DFT results

With DFT-LDA, we obtain for a nanosheet of In2SeS (two layers, parallel, S over Se) a computed direct gap Eg,dir of 1.414 eV.

Calculations on a nanosheet of Te2As2S (two layers, parallel, Te over As) with HSE06+D3 yield a computed direct gap Eg,dir of 1.319 eV and an interlayer binding energy of the bilayer of 0.246 J m⁻².

With HISS, we obtain for a nanosheet of PbSnSe2 a computed direct gap Eg,dir of 1.598 eV.

Calculations on a nanosheet of BSe (two layers, parallel, Se over Se) with r²SCAN+D3(BJ) yield a computed direct gap Eg,dir of 3.360 eV.

Calculations on a sheet of LaFI2 (two layers, parallel, I over La) with HSE12 yield a computed direct gap Eg,dir of 4.116 eV.

Calculations on a nanosheet of HfSSe with GLLB-SC yield a computed direct gap Eg,dir of 2.589 eV.

With HSE12, we obtain for a nanosheet of Ca2In2S5 (remark: doubtful: the run may have ended in a false, metastable or unconverged electronic or spin state) a computed direct gap Eg,dir of 2.184 eV.

Calculations on a nanosheet of PbAt2 (two layers, turned 180°, At over a deeper At) with DFT-LDA yield a computed direct gap Eg,dir of 1.846 eV.

With MGGAC, we obtain for a sheet of SnAt2 (two layers, turned 180°, At over At) a computed direct gap Eg,dir of 2.248 eV.

Calculations on a nanosheet of ZnSnO3 (two layers, parallel, O over a deeper O) with HSE12s yield a computed direct gap Eg,dir of 0.414 eV.

With vdW-DF-C09, we obtain for a nanosheet of LuOBr (two layers, parallel, Br over Br) a computed direct gap Eg,dir of 4.027 eV.

Calculations on a nanosheet of Sb2SSe2 with HSE03 yield a computed direct gap Eg,dir of 1.095 eV.

With HSE06+D3, we obtain for a nanosheet of Sc2Se3 (two layers, parallel, Se over Se) a computed direct gap Eg,dir of 2.861 eV and an interlayer binding energy of the bilayer of 0.174 J m⁻².

Calculations on a nanosheet of Mg2Ga2S5 (two layers, parallel, S over S) with HSE06+D3 yield a computed direct gap Eg,dir of 2.488 eV and an interlayer binding energy of the bilayer of 0.146 J m⁻².

Calculations on a nanosheet of ZrSeHI (two layers, parallel, Se over H) with HSEsol yield a computed direct gap Eg,dir of 0.964 eV.

With HSEsol, we obtain for a nanosheet of Po3Bi2 (two layers, turned 180°, Po over a deeper Po) a computed direct gap Eg,dir of 0.597 eV.

With HSE06+D3, we obtain for a nanosheet of Po2Bi2S a computed direct gap Eg,dir of 1.278 eV.

With HSE12s, we obtain for a sheet of CaTlSCl (two layers, parallel, Tl over S) a computed direct gap Eg,dir of 1.772 eV.

With HSE06+D3, we obtain for a nanosheet of GaAlSeS (two layers, turned 180°, Se over Se) a computed direct gap Eg,dir of 2.944 eV and an interlayer binding energy of the bilayer of 0.188 J m⁻².

Calculations on a nanosheet of Ga2TeSe (two layers, parallel, Se over a hollow) with PBEsol+D3(BJ) yield a computed direct gap Eg,dir of 0.986 eV.

Calculations on a nanosheet of CdBr2 (two layers, parallel, Br over a deeper Br) with DFT-LDA yield a computed direct gap Eg,dir of 2.965 eV.

Calculations on a nanosheet of SiP with vdW-DF3-opt2 yield a computed direct gap Eg,dir of 2.276 eV.

With HSE12s, we obtain for a nanosheet of SiS2 (two layers, turned 180°, S over a deeper S) a computed direct gap Eg,dir of 2.903 eV.

With HSE06+D3, we obtain for a nanosheet of SrH2S2 a computed direct gap Eg,dir of 4.916 eV.